Simulation summary

We ran r2SCAN+rVV10 on orthorhombic Ba₄GaBi₈ in Pmm2, orthorhombic and found that its Ba-5d N(EF) per eV per Ba atom is 0.22, its Ga-4s N(EF) per eV per Ga atom is 0.15, its Ga-4p N(EF) per eV per Ga atom is 0.18, its Bi-6s N(EF) per eV per Bi atom is 0.028 and its Bi-6p N(EF) per eV per Bi atom is 0.42.